r2SCAN+rVV10 predicts that a (100)-oriented surface of CaDy₂O₄ (calcium dysprosium oxide) in Fd3̄m (against: CdTe) (remark: 4f levels left out) has an ionization energy (IE) calculated with a semilocal XC functional of 5.33 eV and a semilocal EA of 0.70 eV.

r2SCAN+rVV10 predicts that Ba₂(PO₄)Br(010) surface in Pbcm has an ionization energy (IE) calculated with a semilocal XC functional of 6.35 eV and a semilocal EA of 1.35 eV.

r2SCAN+rVV10 gives CuCd(OH)Cl₂(0001) surface in P3̄m1 an ionization energy (IE) calculated with a semilocal XC functional of 8.30 eV and a semilocal EA of 7.63 eV.

r2SCAN predicts that Mg₄Sb₂O₉(0001) surface in P3̄c1 (atoms: as cut) has an ionization energy (IE) calculated with a semilocal XC functional of 3.16 eV and a semilocal EA of -0.57 eV.

r2SCAN+rVV10 predicts that TaSe₂Br₂(001) surface in C2/m (against: TiO2) has an ionization energy (IE) calculated with a semilocal XC functional of 5.15 eV and a semilocal EA of 4.28 eV.

r2SCAN+rVV10 predicts that ScGaTeO₆(112̄0) surface in P321 (remark: from the mean of two faces 0.5 eV apart) has an ionization energy (IE) calculated with a semilocal XC functional of 7.78 eV and a semilocal EA of 3.83 eV.

r2SCAN+rVV10 gives the (101) surface of NaLiGa2Te4 in I-4 (against: water) (remark: from the mean of two faces 0.6 eV apart) an ionization energy (IE) calculated with a semilocal XC functional of 5.47 eV and a semilocal EA of 3.46 eV.

r2SCAN+rVV10 predicts that Sr₄Hf₃Si(BO₃)₈(011̄2) surface in R3̄ has an ionization energy (IE) calculated with a semilocal XC functional of 7.08 eV and a semilocal EA of 1.46 eV.

r2SCAN gives CaMgAl₂Si₂N₆(010) surface in Pc an ionization energy (IE) calculated with a semilocal XC functional of 5.01 eV and a semilocal EA of 0.72 eV.

r2SCAN+rVV10 gives Cd₄(NO₃)F₇(001) surface in C2/m an ionization energy (IE) calculated with a semilocal XC functional of 8.31 eV and a semilocal EA of 6.69 eV.

r2SCAN gives magnesium cyanamide(011̄2) surface in R3̄m an ionization energy (IE) calculated with a semilocal XC functional of 5.64 eV and a semilocal EA of 1.34 eV.

r2SCAN+rVV10 gives the (10-10) surface of Li2BiTaO6 in R3 (remark: from the mean of two faces 0.7 eV apart; a learned potential puts a cut that couldn't be used 0.31 J/m² lower) an ionization energy (IE) calculated with a semilocal XC functional of 7.63 eV and a semilocal EA of 5.62 eV.

r2SCAN+rVV10 gives the (01-12) surface of CsRb2K(TeO3)2 in P-3 (against: Si) an ionization energy (IE) calculated with a semilocal XC functional of 4.39 eV and a semilocal EA of 0.42 eV.

r2SCAN+rVV10 predicts that the (01-15) surface of InGaF6 in R-3 has an ionization energy (IE) calculated with a semilocal XC functional of 11.25 eV and a semilocal EA of 5.72 eV.

r2SCAN+rVV10 gives the (0001) surface of RbLuO2 in P63/mmc an ionization energy (IE) calculated with a semilocal XC functional of 1.28 eV and a semilocal EA of -2.72 eV.

r2SCAN+rVV10 gives a (11̄1)-oriented surface of Rb₄MgO₃ (rubidium magnesium oxide) in P1̄ (remark: about 0.7 eV more on a face of like energy) an ionization energy (IE) calculated with a semilocal XC functional of 1.11 eV and a semilocal EA of -1.62 eV.

r2SCAN predicts that the (01-1) surface of LiBa2Mg2Al5N8 in P-1 has an ionization energy (IE) calculated with a semilocal XC functional of 2.45 eV and a semilocal EA of -0.37 eV.

r2SCAN+rVV10 gives a (001)-oriented surface of SnVO₃(PO₄) in P1̄ (remark: about 0.9 eV more on a face of like energy) an ionization energy (IE) calculated with a semilocal XC functional of 8.58 eV and a semilocal EA of 4.85 eV.

r2SCAN+rVV10 gives the (001) surface of Bi5InO6(NO3)4F2 in P2 (atoms: as cut) an ionization energy (IE) calculated with a semilocal XC functional of 8.59 eV and a semilocal EA of 5.66 eV.

r2SCAN+rVV10 gives indium monosulfide(0001) surface in P6̄m2 an ionization energy (IE) calculated with a semilocal XC functional of 5.98 eV and a semilocal EA of 4.90 eV.

r2SCAN+rVV10 predicts that a (100)-oriented surface of CsCuWS₄ (cesium copper tungsten sulfide) in I4̄ (against: water) has an ionization energy (IE) calculated with a semilocal XC functional of 5.73 eV and a semilocal EA of 3.78 eV.

r2SCAN+rVV10 gives CsRbAgNbS₄(010) surface in C2/c (against: InP) (remark: about 0.4 eV more on a face of like energy) an ionization energy (IE) calculated with a semilocal XC functional of 4.67 eV and a semilocal EA of 2.18 eV.

r2SCAN+rVV10 gives HgGaS₂Cl(010) surface in Pmn2₁ an ionization energy (IE) calculated with a semilocal XC functional of 7.17 eV and a semilocal EA of 5.55 eV.

r2SCAN+rVV10 predicts that a (001)-oriented surface of HgBeO₂ (mercury beryllium oxide) in P2₁ has an ionization energy (IE) calculated with a semilocal XC functional of 6.94 eV and a semilocal EA of 5.43 eV.